AlH(CH3)2I* on Al-terminated θ-CuAl2(001) by rev-vdW-DF2 -> shortest bond from adsorbate H to surface Al 1.72 Å, shortest bond from adsorbate I to surface Al 2.82 Å, Al-C bond length within the adsorbate 1.96 Å, Al-H bond length within the adsorbate 1.71 Å, Al-I bond length within the adsorbate 2.71 Å
Si2H6 on amorphous Al2O3 (7.2 F per nm²), undissociated, 0.90 molecules/nm² by r2SCAN+rVV10 (remark: one small patch, and a learned potential made the glass; the surface is metastable, as it has a lower form) -> shortest bond from adsorbate H to surface Al 1.96 Å, largest change in Si-H bond length on adsorption 0.026 Å, largest change in Si-Si bond length on adsorption 0.006 Å
GeH4 adsorbate on a clean AlN(10-10) substrate, undissociated, 1.08 molecules/nm² by r2SCAN+rVV10 (remark: at best metastable, as a reacted form is lower in r2SCAN+rVV10) -> shortest bond from adsorbate H to surface Al 1.91 Å, largest change in Ge-H bond length on adsorption 0.047 Å